Computed values

Crystal, Symmetry, System, Functional, Remark, Result, measured
ZnSO₄ (zinc sulphate), I-4, -, HSE06 hybrid DFT, -, calculated least direct gap 7.09 eV; density 2.82 g/cm³; energy above competing phases -66 meV/atom, "ZnSO4 (orthorhombic, Pnma): density 3.8 g/cm³ (298 K)"
Mg₄BeGa₄, C2/m, (001) face, r2SCAN meta-GGA, -, surface energy 0.99 J/m², -
V2InC, P63/mmc, -, r2SCAN meta-GGA, -, mean surface energy of the equilibrium shape 1.82 J/m²; share of the equilibrium shape on its main form of face 43 %; flatness of the equilibrium shape 1; elongation of the equilibrium shape 1.05; sphericity of the equilibrium shape 0.92; formation energy of a 5 nm particle -0.242 eV per atom, -
MgS (magnesium sulfide), Pnma, (101) face, r2SCAN meta-GGA, -, surface energy 0.59 J/m², -
Zn3Ga8O3N8HF, Pmn21, -, HSE06+D3, -, calculated band gap 2.48 eV, -
HgWS₂, P-6m2, -, r2SCAN meta-GGA, -, volume 21.3 Å³ per atom, -
TbNiP, P6₃/mmc, -, r2SCAN meta-GGA, 4f moments left out, magnetic moment 0.00 μB per atom, -
NaBiTe₂, R-3m, -, r²SCAN+rVV10, -, volume 32.3 Å³ per atom, -
Ge₃₀Sb₇, P2/m, -, r²SCAN+rVV10, -, shear modulus 33 GPa; Young's modulus 82 GPa, -
Ge₁₁As₉, Pnnm, -, r2SCAN meta-GGA, -, volume 38.0 Å³ per atom, -
LiGaZrSn2Ta2O13, C2221, -, HSE06 hybrid DFT, -, calculated band gap 4.16 eV, -
Ga₂Ge₂AsTe, P-3m1, -, r2SCAN meta-GGA, -, shear modulus 23 GPa; Young's modulus 55 GPa, -